Computed values

formula	space group	system	functional	theoretical band gap [eV]
Al2 Co2 Ni3	C2/m	(100) surface plane, 3.7 Å thick film	r2SCAN	0.00
Ga1 In1 Sc1 Zr1	P4mm	(110) surface plane, 8.7 Å thick film	WC	0.00
Hf3InP	Cmcm	-	r²SCAN+SOC	0.00
ordered CuCNSe$_{0.5}$S$_{0.5}$	Cm	-	HSE06	3.31
Zr3Se	I-4	-	r²SCAN+D3(BJ)	0.00
HfZrBiSb	P-3m1	(11-20) surface, 4.1 Å film	HSE12s	0.00
ordered Na$_{0.5}$Li$_{1.5}$CO$_3$	P$\bar{3}$m1	-	evGW0@PBEsol	6.19
Ag1 Cu1 W1	I4mm	-	HSE12	0.00
Au3 Cu2	-	slab cut parallel to the (001) plane, ~13 Å slab cut parallel to {111} of the tetragonal parent structure, with Pd occupying the outermost Au sites	HISS+SOC	0.00
BaRhGe3	I4mm	(100) surface, 4.5 Å film	HSE06	0.00
Br2 Pb2 S1	Cmcm	two-dimensional (2D) nanosheet, 2 monolayers	r²SCAN+rVV10	2.26
HfTe	I41md	-	HSE06	0.00